Computed values

Within r²SCAN, intermetallic LaGa2Al2 (103) [I4/mmm, No. 139] is found to have a work function Φ of 3.90 eV. The (211) surface of SrPd3O4 [Pm-3n] was studied in r²SCAN, where its work function Φ equals 4.55 eV. The (0001) surface of BiTe [P-3m1] was studied in optB86b-vdW, where its work function Φ equals 4.72 eV. Within r2SCAN+rVV10, the (10-12) facet of hafnium niobium carbide HfNb2C3 [P-3m1, No. 164] is found to have a work function Φ of 3.57 eV. The (013) surface of Zr3BeP2 [Pnma] was studied in r2SCAN+rVV10, where its work function Φ equals 3.89 eV. Within r²SCAN, intermetallic La3Mg4Rh4 (121) [Immm, No. 71] is found to have a work function Φ of 3.11 eV. Within r2SCAN+rVV10, the (110) facet of yttrium aluminum silicide YAlSi [I4_1md, No. 109] is found to have a work function Φ of 4.04 eV. Within r²SCAN, Ti3C2P (0001) [P6_3/mmc, No. 194] is found to have a work function Φ of 4.96 eV. intermetallic WOs3 (10-13) [P6_3/mmc, No. 194] was studied in r²SCAN, where its work function Φ equals 4.71 eV. intermetallic Al12Pb (001) [I4/mmm, No. 139] was studied in r²SCAN, where its work function Φ equals 4.08 eV. Within r²SCAN, intermetallic V3Rh2 (001) [I4/mmm, No. 139] is found to have a work function Φ of 4.27 eV. Within r²SCAN, the (010) facet of hafnium aluminum nitride Hf3AlN [Cmcm, No. 63] is found to have a work function Φ of 4.72 eV.